hexagonal TaN (P-62m), (10-11) surface, d_slab = 9.7 Å by SevenNet-0 (machine-learned potential) => E_surf 1.5 J m⁻²
rhombohedral AlAg (R-3m), (10-10) surface, d_slab = 4.2 Å by PET-MAD-S 1.6 (machine-learned potential) => E_surf 1.0 J m⁻²
B20 NiSi (P213), (001) surface, d_slab = 9.0 Å by DFT-LDA => E_surf 1.2 J m⁻²
tetragonal PbMgO2 (P4/nmm), (100) surface, d_slab = 6.0 Å by DFT (PBEsol) => E_surf 0.8 J m⁻²
L12 NiFe3, (111) surface, d_slab = 8.0 Å by DFT (PBEsol) => E_surf 2.5 J m⁻²
wurtzite CdTe (P63mc), (11-20) surface, 4.6 Å film by DFT-LDA (remark: doubtful: it includes the strain energy of another functional's geometry) => E_surf 0.3 J m⁻²
orthorhombic TiZrPb2O6 (Amm2), (010) surface, d_slab = 4.0 Å by DFT-LDA (remark: doubtful: it includes the strain energy of another functional's geometry) => E_surf 1.3 J m⁻²
β-Si3N4 (P63/m), (0001) surface, 7.3 Å film by DFT (PBE) => E_surf 2.6 J m⁻²; vs measured: Si3N4 (phase not stated): mean surface energy 1.8 J/m² (clean powder)
Cu2Sb-type AlMnGe, (001) surface, d_slab = 11.7 Å by MACE-MPA-0 (machine-learned potential) => E_surf 1.4 J m⁻²
orthorhombic NbHf2N3 (Immm), (001) surface, d_slab = 19.0 Å by rVV10 (remark: doubtful: it includes the strain energy of another functional's geometry) => E_surf 2.9 J m⁻²
SnSeTe (P3m1), (11-20) surface, 4.1 Å film by DFT (PBE) (remark: doubtful: it includes the strain energy of another functional's geometry) => E_surf 0.3 J m⁻²
orthorhombic AuBiO3 (Ama2), (010) surface, d_slab = 19.8 Å by DFT (PBE) (remark: doubtful: it includes the strain energy of another functional's geometry) => E_surf 0.5 J m⁻²
cubic BN (F-43m), (110) surface, d_slab = 9.0 Å by DFT (PBE) => E_surf 2.8 J m⁻²
zinc-blende ZnSe, (110) surface, d_slab = 18.3 Å by DFT (PBE) => E_surf 0.3 J m⁻²; vs measured: surface energy 0.6 J/m² ((110) face, fracture energy, fracture experiments)
cubic NiPtSi (F-43m), (110) surface, d_slab = 3.9 Å by SevenNet-l3i5 (machine-learned potential) => E_surf 1.4 J m⁻²
trigonal ZrLi2F6, (10-10) surface, d_slab = 17.2 Å by DFT-LDA (remark: doubtful: it includes the strain energy of another functional's geometry) => E_surf 0.5 J m⁻²